Simulation summary

Formula; System; Method; Remark; Defect level (+3/+1) above E_V of a-Si3N4 [eV]
N vacancy near the interface of SiO2 on Si3N4 (model 2); at a depth of 4.9 Å in amorphous Si3N4 from interface 2, 3-fold coordinated by Si; r²SCAN; "one site in one model; the glass itself may hold the carrier; its rebonding leaves an atom further out short of a bond; the same calculation in HSE06 missed its lab check"; 0.73